Simulation summary

r2SCAN+rVV10 run on cubic inverse perovskite Ba3SbN finished: E_form = -1.1 eV atom⁻¹
r2SCAN run on CoAlV2O8 (C2/m), no spin finished: E_form = -2.4 eV atom⁻¹
r2SCAN+rVV10 run on YAgS2 (R-3m, #166) finished: E_form = -1.5 eV atom⁻¹
r2SCAN run on NaAcPd4 (F-43m, #216) finished: E_form = -0.6 eV atom⁻¹
r2SCAN+rVV10 run on Ba2NiTiO5 (Pmmm, #47) finished: E_form = -2.8 eV atom⁻¹
r2SCAN+rVV10 run on LiTaOCl4 (C2/m) finished: E_form = -2.1 eV atom⁻¹
r2SCAN run on RaPtF6 (R-3, #148) finished: E_form = -2.7 eV atom⁻¹
r2SCAN run on CsCO2N4 (P-1, #2) finished: E_form = -0.2 eV atom⁻¹
r2SCAN run on LiReO4 (lithium perrhenate) (Fd-3m, #227) finished: E_form = -1.9 eV atom⁻¹; vs observed: LiReO4 (phase not stated): formation enthalpy = -1060.4 kJ/mol (298.15 K)
r2SCAN run on Mg2PdSb (F-43m, #216) finished: E_form = -0.2 eV atom⁻¹
r2SCAN+rVV10 run on ScZr (Fd-3m, #227) finished: E_form = 0.1 eV atom⁻¹
r2SCAN run on Li3Ba2F7 (P-421m, #113) finished: E_form = -3.6 eV atom⁻¹
r2SCAN+rVV10 run on SrTa4O11 (P6322, #182) finished: E_form = -3.3 eV atom⁻¹
r2SCAN+rVV10 run on Cs2NiP (P-3m1, #164) finished: E_form = -0.3 eV atom⁻¹
r2SCAN run on NaMgBN2 (P4/nmm) finished: E_form = -0.8 eV atom⁻¹
HSE06 run on tetragonal double perovskite Cs2AgAuCl6 finished: E_form = -1.2 eV atom⁻¹
r2SCAN run on LiCN (lithium cyanide) (Pmmn, #59) finished: E_form = -0.3 eV atom⁻¹; vs observed: LiCN (Pnma): formation enthalpy = -121 kJ/mol, or -0.418 eV/atom
r2SCAN+rVV10 run on Pb2(NO3)F3 (Cm) finished: E_form = -1.6 eV atom⁻¹
r2SCAN run on KCuHfTeS2 (Cmcm, #63) finished: E_form = -1.3 eV atom⁻¹
PBE run on Ba2PtBi2 (Imm2) finished: E_form = -0.8 eV atom⁻¹
r2SCAN run on LiTaS2 (R3m, #160) finished: E_form = -1.4 eV atom⁻¹
r2SCAN+rVV10 run on NiAs-type chromium monotelluride (P63/mmc, #194) finished: E_form = -0.4 eV atom⁻¹
r2SCAN run on CsHgSb (P63/mmc, #194) finished: E_form = -0.5 eV atom⁻¹
LDA run on TiS2 (titanium disulfide) (P-3m1, #164) finished: E_form = -1.4 eV atom⁻¹; vs observed: formation enthalpy = -400.8 kJ/mol (298.15 K)